Computed values

| formula | system | theory | remark | energy of the transition state less that on the clean surface, both relative to the gas [eV] |
|---|---|---|---|---|
| dmbd release from adsorbed Ru(dmbd)(CO)₃, Ru(dmbd)(CO)₃* → Ru(CO)₃* + dmbd*, on Ru(0001) at a CO precoverage of 7.5 nm⁻² | 1.59 nm² cell, dmbd: 2,3-dimethylbutadiene | optB88-vdW//rev-vdW-DF2 | the same calculation in rev-vdW-DF2 missed its lab check on clean surfaces' barriers; the clean surface's value is doubtful; DFT didn't follow the whole path; an earlier saddle may be higher | 1.67 |
| CH₃CH₂OH* → CH₃CHOH* + H* on Ir(111) with 2.5 Me-amd per nm² | 1.61 nm² cell, Me-amd: N,N'-dimethylacetamidinate | optB88-vdW//rev-vdW-DF2 | the same calculation in rev-vdW-DF2 missed its lab check on clean surfaces' barriers; it binds differently on the clean surface; the clean surface's cell may differ in width | 0.10 |
| (CH₃)₃CNH₂* → CH₃C(CH₂)(CH₃)NH₂* + H* on Mo(110) already carrying 10.7 × 10¹⁴ F adatoms/cm² | slab area 1.12 × 10⁻¹⁴ cm² per cell | rev-vdW-DF2 | this method missed its lab check on clean surfaces' barriers; the layer has a lower arrangement that the search missed; the layer rearranges into a higher form than its reference, and a lower one may exist | 0.05 |
| the reaction HF* → F* + H* on Rh(111) precovered with 11.9 F per nm² | 1.01 nm² cell | optB88-vdW//rev-vdW-DF2 | the same calculation in rev-vdW-DF2 missed its lab check on clean surfaces' barriers; the barrier may be too high, as the path starts above the reactants' lowest state; a lower path, on which other bonds change too, may exist; only an estimate, as no saddle converged; it binds differently on the clean surface | 1.57 |
| reaction Ti(N(CH3)2)2Cl2* + H* → Ti(N(CH3)2)2Cl* + HCl* on Si-terminated C54-TiSi2(111) precovered with 13.9 H per nm² | slab area 1.36 × 10⁻¹⁴ cm² per cell | rev-vdW-DF2 | this method missed its lab check on clean surfaces' barriers; the barrier may be too high, as the path starts above the reactants' lowest state; the surface itself rearranges; the layer rearranges into a higher form than its reference, and a lower one may exist; may include a further rebuilding of the surface; it binds differently on the clean surface | 1.52 |